According to PBE0@PBE, Zn2SiO4 in I-42d has a calculated band gap E_g of 5.25 eV. As measured, Zn2SiO4 (willemite, R-3) has a band gap of 5.4 eV.